Simulation summary

Compound; Space group; System; Method; Result
WRh5; Amm2; (010) surface, 4.1 Å film; DFT (r2SCAN); calculated bandgap 0.0 eV
PbSi5Ge6; No. 156; Bi replacing Ge (site 2 of 6), 1 of 18 replaced; PET-OMat-S (machine-learned potential); substitutional energy 0.6 eV